Simulation summary

r2SCAN+rVV10 gives the band of the bend of OH bonded to Si (mixed with the Si-O stretch of OH bonded to Si; motion of the slab's own bonds; one mode per cell) at the reacting site before the step O-H* + GaMe3 → O-GaMe2* + CH4 on SiO$_2$(101) (α-cristobalite, 4.9 single silanols/nm²) (A$_{cell}$ = 1.6 nm²) (remark: not checked against measurements) an infrared intensity (per cell, field normal to the surface) of 2.2 km/mol.